First-principles data

Ag diffusion in bulk fcc Ir
functional: GGA-PBEsol
remark: the same calculation in r2SCAN missed its lab check
vacancy-mediated migration barrier of substitutional Ag on Ir sites, as an Ag–vacancy pair: 2.72 eV